Calculated properties

cubic SnZnCoRh (F$\bar{4}$3m)
functional: hybrid DFT (HSE06)
density of states within about 0.4 eV of the Fermi level: 0.319 states/eV per atom
spin polarisation near the Fermi level: -3.90 %
largest spin moment on one atom: 1.806 μB

Co3Ni2Si10 (I4/mmm), Zn substituting for Si (site 1 of 3), 5% Zn
functional: hybrid DFT (HSE06)
density of states within about 0.4 eV of the Fermi level: 0.212 states/eV per atom

Ba2Au4Ga3Sb (P-4m2)
functional: DFT (LDA)
density of states within about 0.4 eV of the Fermi level: 0.490 states/eV per atom

orthorhombic SnZrHf (Pnma), neutral Sn-site vacancy, 24-site supercell
functional: DFT (PBEsol)
density of states within about 0.4 eV of the Fermi level: 0.944 states/eV per atom

triclinic Al$_8$Rh$_2$Ir (P1)
functional: hybrid DFT (HSE06)
density of states within about 0.4 eV of the Fermi level: 0.265 states/eV per atom

hexagonal Ga$_2$Rh$_3$Ca (P6/mmm), neutral Rh-site vacancy, 36-site supercell
functional: DFT (LDA)
density of states within about 0.4 eV of the Fermi level: 0.583 states/eV per atom

orthorhombic Ni$_8$Pt$_4$Fe$_3$Mn (Pmm2)
functional: WC
density of states within about 0.4 eV of the Fermi level: 0.839 states/eV per atom
spin polarisation near the Fermi level: -39.64 %
largest spin moment on one atom: 3.294 μB

tetragonal CdZnPd$_2$Pt$_2$Sc$_2$ (P$\bar{4}$m2)
functional: DFT (r2SCAN)
density of states within about 0.4 eV of the Fermi level: 0.424 states/eV per atom